| formula | space group | case | theory | surface energy [J/m²] | experiment |
|---|---|---|---|---|---|
| UAu2In | Fm-3m | (100) surface, ending in half a plane of Au over UIn | r2SCAN | 1.26 | - |
| YAgC₂O₆(221̄) surface | C2/c | top layer O, then O and 2 O | r2SCAN | 0.51 | - |
| ZrMo2O8 | P-31c | (0001) surface, ending in 3 O over 3 Mo | r2SCAN+rVV10 | 0.26 | - |
| CoSb₂O₆ (cobalt antimonate) | P4₂/mnm | (001) surface plane, top layer a half layer of CoO₂, then SbO₂ | r2SCAN+U | 1.69 | - |
| NdTlTe₂(101̄10) surface | R3̄m | top layer Te, then TlNd | r2SCAN+rVV10 | 0.44 | - |
| V₂Ba₃Se₈(101̄1) surface | R3̄m | top layer a half layer of Ba, then BaSe | r2SCAN+rVV10 | 0.38 | - |
| NiLaBN(001) surface | P4/nmm | top layer N, then La | r2SCAN | 0.97 | - |
| Sn₂H₃CPO₃Cl₂(001) surface | P1̄ | top layer Sn, then Cl | r2SCAN+rVV10 | 0.21 | - |
| InZnMg₂(001) surface | P4/mmm | top layer a half layer of In, then Mg | r2SCAN | 0.77 | - |
| LiLa2SbO6 | P21/c | (010) surface, ending in O over O | r2SCAN | 1.19 | - |
| Mo | Im-3m | (100) surface, ending in Mo over Mo | r2SCAN | 3.49 | Mo (bcc, Im-3m): mean surface energy 2.2 J/m² |
| ZnSrSbF(102) surface | P4/nmm | top layer ZnF, then Sb | r2SCAN | 0.43 | - |
| BaSnSi3O9 | P-6c2 | (11-20) surface, ending in half a plane of Si2O4 over O | r2SCAN | 1.59 | - |
| Fe₂TlS₂(011) surface | Cmcm | top layer S, then S and Tl₂Fe₄ | r2SCAN | 0.74 | - |
| NbWB3 | Cmcm | (131) surface, ending in B over B and W | r2SCAN | 2.15 | - |
| Zn₂Cu₂Mg₃P₄(101̄0) surface | P3̄m1 | top layer a half layer of Mg, then CuZnP₂ | r2SCAN | 0.83 | - |